First-principles data

ionization equilibrium [Sn(H3SiO4)(H2O)4]⁺ ⇌ H⁺ + [Sn(H3SiO4)(OH)(H2O)2] + H2O in aqueous media, ligand, in any protonation state: silicate
functional: LC-ωPBE-D3(BJ)/SMD//B3LYP-D4 with no outer waters and a literature proton hydration energy
remark: the same calculation in ωB97M-V/SMD missed its lab check; the method's mean absolute error on like measurements is 4.1 log units
pKa at 25 °C: 1.5